DFT results

formula, space group, functional, remark, ΔEf [eV/atom]
ScGaAl, Pnma, BEEF-vdW, doubtful: it includes the strain energy of another functional's geometry, -0.51
CdZn2Ru6La6, Immm, BEEF-vdW, doubtful: it includes the strain energy of another functional's geometry, -0.26